rhombohedral AlInCdO4 [R3m], Pb-for-In substitution, biaxially strained by +1.5% in the ordered crystal's own (0001) plane, 1 out of 4
functional: DFT (PBEsol)
remark: doubtful
total spin moment m_s of the cell: 0.121 Bohr magnetons
maximum local spin moment: 0.030 Bohr magnetons

normal spinel Al2NiO4, Fe-for-Ni substitution, 1-in-4 replacement
functional: DFT (PBE)
total spin moment m_s of the cell: 10 Bohr magnetons
maximum local spin moment: 3.781 Bohr magnetons

orthorhombic MgNa2Se2 [Ibam], P-for-Se substitution, 1-in-12 replacement
functional: DFT (PBEsol)
total spin moment m_s of the cell: 0.999 Bohr magnetons
maximum local spin moment: 0.291 Bohr magnetons

trigonal TiSiC2 [P3m1], Ta-for-Ti substitution (site 3 of 4), 1-in-12 replacement
functional: DFT (PBEsol)
remark: doubtful
total spin moment m_s of the cell: 0.106 Bohr magnetons
maximum local spin moment: 0.013 Bohr magnetons

2H-GaCuO2 [P6_3/mmc], N-for-O substitution, 1-in-16 replacement
functional: r2SCAN meta-GGA
total spin moment m_s of the cell: 1 Bohr magnetons
maximum local spin moment: 0.167 Bohr magnetons

rhombohedral Al2GaB2N5 [R3m], Si-for-B substitution (site 2 of 2), Si doping level: 25%
functional: r²SCAN+rVV10
remark: doubtful
total spin moment m_s of the cell: 0.062 Bohr magnetons
maximum local spin moment: 0.015 Bohr magnetons

tetragonal InScYN3 [I4mm], neutral Sc vacancy defect, 30-atom simulation cell
functional: r2SCAN meta-GGA
remark: doubtful: the moment doesn't fit the electron count, so bands are partly filled on this k-mesh
total spin moment m_s of the cell: 2.554 Bohr magnetons
maximum local spin moment: 0.232 Bohr magnetons

VMoN2 [P63/mmc], neutral V vacancy, 32-atom cell
functional: r2SCAN meta-GGA
remark: doubtful
total spin moment m_s of the cell: 2.76 Bohr magnetons

trigonal Zn2MgO3 [P3m1], Cu-for-Mg substitution (site 1 of 2), 1-in-6 replacement
functional: DFT (PBE)
total spin moment m_s of the cell: 1 Bohr magnetons
maximum local spin moment: 0.589 Bohr magnetons

VBrCl [Cm], Se substituting for Br, 1 in 12
functional: PBE+D3(BJ)
total spin moment m_s of the cell: 1 Bohr magnetons
maximum local spin moment: 2.339 Bohr magnetons

AlIn3P4 [P-43m], neutral Al vacancy, 32-atom cell
functional: DFT (PBEsol)
remark: doubtful: the moment doesn't fit the electron count, so bands are partly filled on this k-mesh
total spin moment m_s of the cell: 1.871 Bohr magnetons
maximum local spin moment: 0.139 Bohr magnetons

2H-AgCoO2 [P63/mmc], neutral Co vacancy, 32-atom cell
functional: r²SCAN+rVV10
total spin moment m_s of the cell: 3 Bohr magnetons
maximum local spin moment: 0.625 Bohr magnetons

tetragonal AlInN2 [I-42d], neutral Al vacancy defect, 32-atom simulation cell
functional: mBJ
total spin moment m_s of the cell: 3 Bohr magnetons
maximum local spin moment: 0.536 Bohr magnetons

CsH2PO4 [P21/m], neutral O interstitial, 32-atom cell
functional: DFT (PBEsol)
total spin moment m_s of the cell: 2 Bohr magnetons

Ga3PAsSb [Imm2], Pb substituting for Ga (next to 2 P and 2 Sb), 6.67% Pb
functional: DFT-LDA
remark: doubtful
total spin moment m_s of the cell: 0.061 Bohr magnetons
maximum local spin moment: 0.006 Bohr magnetons

cubic GaAl3N4 [Pm-3m], neutral N self-interstitial, 32-atom simulation cell
functional: DFT-LDA
total spin moment m_s of the cell: 1 Bohr magnetons
maximum local spin moment: 0.254 Bohr magnetons

inverse spinel SnMg2O4 [Imma], Al-for-Sn substitution, 1-in-4 replacement
functional: r²SCAN+rVV10
total spin moment m_s of the cell: 1 Bohr magnetons
maximum local spin moment: 0.241 Bohr magnetons

tetragonal SrHBr [P4/nmm], Te-for-Br substitution, 1-in-16 replacement
functional: RPBE
total spin moment m_s of the cell: 1 Bohr magnetons
maximum local spin moment: 0.556 Bohr magnetons

tetragonal PbTiO3 [P4mm], Ag substituting for Pb, 25% Ag
functional: TASK
remark: doubtful
total spin moment m_s of the cell: 0.005 Bohr magnetons
maximum local spin moment: 0.001 Bohr magnetons

trigonal Ga6P5As [P3m1], neutral P vacancy defect (site 2 of 5), 36-atom simulation cell
functional: MS2
remark: doubtful: the moment doesn't fit the electron count, so bands are partly filled on this k-mesh
total spin moment m_s of the cell: 0.512 Bohr magnetons
maximum local spin moment: 0.044 Bohr magnetons

monoclinic SnTiZr2S8 [C2/m], neutral Sn antisite on the S site (next to 1 Sn and 2 Zr), 24-atom simulation cell
functional: DFT-LDA
remark: doubtful
total spin moment m_s of the cell: 0.319 Bohr magnetons
maximum local spin moment: 0.118 Bohr magnetons

NbS2I2, Te-for-I substitution in a sheet, Te doping level: 25%
functional: DFT-LDA
remark: doubtful: the moment doesn't fit the electron count, so bands are partly filled on this k-mesh
total spin moment m_s of the cell: 0.769 Bohr magnetons
maximum local spin moment: 0.194 Bohr magnetons

hexagonal Ge3Si3N8 [P-6], O-for-N substitution (next to 3 Si), 1-in-16 replacement
functional: PBE+D3(BJ)
remark: doubtful
total spin moment m_s of the cell: 0.256 Bohr magnetons
maximum local spin moment: 0.013 Bohr magnetons

trigonal Ga4Te3Se [P3m1], neutral Ga vacancy defect (site 2 of 4), 32-atom simulation cell
functional: PBE+D3(BJ)
remark: doubtful
total spin moment m_s of the cell: 0.298 Bohr magnetons
maximum local spin moment: 0.027 Bohr magnetons

trigonal PtZrS4 [P3m1], Cl-for-S substitution (site 2 of 4), Cl doping level: 6.25%
functional: PBE+D3(BJ)
remark: doubtful
total spin moment m_s of the cell: 0.318 Bohr magnetons
maximum local spin moment: 0.050 Bohr magnetons

hexagonal SnC [P6_3mc], Bi-for-Sn substitution (site 2 of 2), 1-in-16 replacement
functional: DFT (PBEsol)
remark: doubtful: the moment doesn't fit the electron count, so bands are partly filled on this k-mesh
total spin moment m_s of the cell: 0.654 Bohr magnetons
maximum local spin moment: 0.070 Bohr magnetons

InGaSe2, neutral Ga vacancy in a sheet, 48-atom cell
functional: r2SCAN meta-GGA
remark: doubtful
total spin moment m_s of the cell: 1 Bohr magnetons

tetragonal AlGaCu2S4 [I-4], Ge-for-Al substitution, 1-in-4 replacement
functional: DFT (PBE)
remark: doubtful
total spin moment m_s of the cell: 0.089 Bohr magnetons
maximum local spin moment: 0.013 Bohr magnetons

rhombohedral Ti2CdMgO6 [R3], Ta-for-Ti substitution (site 1 of 2), 1-in-8 replacement
functional: DFT (PBEsol)
total spin moment m_s of the cell: 0.999 Bohr magnetons
maximum local spin moment: 0.128 Bohr magnetons

orthorhombic CrOBr [Pmmn], neutral Cr vacancy defect, 24-atom simulation cell
functional: rev-vdW-DF2
total spin moment m_s of the cell: 18 Bohr magnetons
maximum local spin moment: 2.608 Bohr magnetons

cubic Ge3N4 [I-43d], neutral N self-interstitial, 28-atom simulation cell
functional: DFT (PBE)
total spin moment m_s of the cell: 1 Bohr magnetons
maximum local spin moment: 0.170 Bohr magnetons

trigonal GaAlIn2Te4 [P3m1], Si-for-Al substitution, 1-in-4 replacement
functional: r²SCAN+D3(BJ)
remark: doubtful: the moment doesn't fit the electron count, so bands are partly filled on this k-mesh
total spin moment m_s of the cell: 0.556 Bohr magnetons
maximum local spin moment: 0.106 Bohr magnetons